First-principles data

Compound	Space group	System	Functional	Atomic volume [Å³/atom]
BaSrV2O6	P4/mmm	-	GGA-PBEsol	11.5
Al<sub>2</sub>PAs	R3m	at 3 GPa	DFT-LDA	20.5